Within HSE06, NaFeAs2O7 (#5) is found to have a highest Fe on-site moment magnitude within atom-centered spheres of 4.09 μ_B. Within r2SCAN+rVV10, CdGaCl3 (Pnma) is found to have a DOS-weighted average of E − E_VBM over occupied Cl 3p states of -2.82 eV. Within r²SCAN, the cobalt iridium silicide Co2IrSi (#216) is found to have an interband ε2 at 0.5 eV of 22, an interband ε2 at 0.75 eV of 13, an interband ε2 at 1 eV of 9.9, an interband ε2 at 1.25 eV of 14, an interband ε2 at 1.5 eV of 12 and an interband ε2 at 2 eV of 17. the Zr-Pd-Ag compound Zr2Pd2Ag (#127) was studied in r²SCAN, where its absolute value of the nuclear quadrupole coupling constant of palladium equals 151 MHz, its highest ν_NQR(Pd) equals 44.6 MHz, its Vzz(Ag) equals 9.54 ×10²¹ V/m² and its asymmetry parameter of the electric field gradient at Ag equals 0.00. Within r²SCAN, the La-Rh-Au compound La2Rh3Au (#166) is found to have a volume per atom of 19.4 Å³/atom. Within r²SCAN, the scandium rhodium germanide Sc6Rh5Ge (#71) is found to have an absorption cross section per unit volume of a small sphere in water from 400 to 700 nm of 22 μm²/μm³ and an absorption cross section per unit volume of a small sphere in water from 700 to 1350 nm of 5.8 μm²/μm³. the Y-Ir-In compound YIrIn2 (#63) was studied in r²SCAN, where its absorption cross section per unit volume of a small sphere in water from 400 to 700 nm equals 14 μm²/μm³ and its absorption cross section per unit volume of a small sphere in water from 700 to 1350 nm equals 6.4 μm²/μm³. the Sr-Pd-Al compound SrPdAl3 (#62) was studied in r²SCAN, where its absolute value of the nuclear quadrupole coupling constant of palladium equals 45.0 MHz and its highest ν_NQR(Pd) equals 13.3 MHz. Within r²SCAN, the V-Co-Ir-Zn compound VCoIrZn (#216) is found to have an interband ε2 at 3 eV of 23 and an interband ε2 at 5 eV of 10. the Na-Pt-In compound NaPtIn5 (#123) was studied in r²SCAN, where its closest Pt–In contact distance equals 2.80 Å, its NN In–In separation equals 3.07 Å and its closest Na–In contact distance equals 3.21 Å. Within r2SCAN+rVV10, Ba5Al2Se8 (Cmce) is found to have a computed smallest direct band-gap energy Eg,dir of 2.68 eV. Within r2SCAN+rVV10, C11H20AuClN4O (#2) is found to have a formation energy relative to the convex hull of 187 meV per atom, an E_coh of 4.34 eV/atom, a mass per unit volume of 2.19 g/cm3 and an E_form (SOC) of -0.168 eV/atom. the copper gold silicide CuAu5Si (#123) was studied in r²SCAN, where its closest Au–Si contact distance equals 2.55 Å, its NN Au–Au separation equals 2.85 Å and its closest Cu–Au contact distance equals 2.85 Å. K2Ta4O11 (R-3c) was studied in r²SCAN, where its enthalpy of formation equals -3.02 eV/atom. Rb4CdCl6 (R-3c) was studied in r2SCAN+rVV10, where its in-plane (ab) hole effective mass equals 7.0 m_0 and its effective hole mass along the crystallographic c axis equals 12 m_0. silver(I) selenate (#70) was studied in r²SCAN, where its bandgap pressure coefficient αP equals -25.1 meV/GPa, its computed hydrostatic deformation potential of the gap (dE_g/dlnV) equals 1.48 eV, its computed volume deformation potential of the minimum direct band gap equals 1.93 eV and its inverse volume compressibility equals 59.1 GPa.